First-principles data

1. an O vacancy near the interface of SiO2 on Si(111), 0.6 Å into the amorphous SiO2 from interface 1, at a site bonded to 2 Si: TASK (remark: one site in one model; shallow levels aren't counted) stable charge state throughout the Si band gap 0.00 e
2. reaction Si2H6* + Cl* -> SiH3SiH2* + HCl* on silicon-terminated NbSi2(10-12) precovered with 9.1 Cl/nm², 1.53 nm² cell: r²SCAN+rVV10//rev-vdW-DF2 (remark: the same calculation in rev-vdW-DF2 missed its lab check on clean surfaces' barriers; the layer has a lower arrangement that the search missed; the barrier may be too high, as the path starts above the reactants' lowest state; the surface itself rearranges; the layer rearranges into a higher form than its reference, and a lower one may exist; the search may have missed a lower arrangement of the layer; may include a further rebuilding of the surface; it binds differently on the clean surface) transition-state destabilisation relative to the clean surface, both energies referenced to the gas (positive = less stable) 2.06 eV
3. nickel monosilicide [No. 62], freestanding (010) thin film (t = 0.67 nm), 4 atomic layers, with 3.5 Cl atoms/nm² adsorbed in an ordered layer on the top face, 300 K, current along [100]: r2SCAN (remark: not checked against measurements) Sharvin conductance per unit width 4.17 G₀/nm, ballistic conductance per unit cross-sectional area 0.484 ×10¹⁵ S/m², ballistic conductance per area normalized to the bulk value 0.748, CRTA conductivity divided by the bulk value at identical τ 0.466, G_bal/G_bal,clean along the same crystal direction 0.710
4. diamond cubic Si [Fd-3m], Bi on Si's site next to Te on Si's site, charge +1, atom: Te with 6 Si at 2.55 to 3.18 Å and 1 Bi at 3.23 Å, part of the defect: HSE06 ΔSCF on r²SCAN geometries (remark: such values missed their lab check, which had only other elements; one k-point can split like atoms by about 0.3 eV) Te 3d core-level binding energy shift relative to substitutional Te on the Si site in charge state +2 -1.32 eV